Calculated properties

formula & symmetry & method & remark & formation energy per atom [eV/atom] \\
\hline
ilmenite ZnSnO$_{3}$ & - & PBE+D3(BJ) & - & -1.56 \\
TaNbWCo$_{9}$ & R3m & PET-OMat-S (machine-learned potential) & - & -0.17 \\
NaLiAl2S4 & P3m1 & PBE+D3 & doubtful: it includes the strain energy of another functional's geometry & -1.17 \\
TiSi$_{3}$O$_{8}$ & Immm & GGA-PBE & doubtful: it includes the strain energy of another functional's geometry & -2.61 \\
ZrTaC2 & R-3m & PET-OMAD-S (machine-learned potential) & - & -0.89 \\
Ta3NbW4 & Pmmm & r²SCAN & - & -0.07 \\
TiPtGe$_{2}$ & Pmn2$_{1}$ & GGA-PBE & doubtful: it includes the strain energy of another functional's geometry & -0.48 \\
SrInAl2Sb & P3m1 & GGA-PBEsol & - & -0.21 \\
PtCoOSe & R3m & GGA-PBE & - & -0.31 \\
Pd$_{6}$Si$_{2}$Ge & P-6 & GGA-PBE & - & -0.64 \\
Th$_{2}$FeReB$_{8}$ & Amm2 & PET-OMat-S (machine-learned potential) & - & -0.53 \\
Sc$_{3}$Al$_{2}$InN$_{6}$ & Cm & SCAN & doubtful: it includes the strain energy of another functional's geometry & -1.47 \\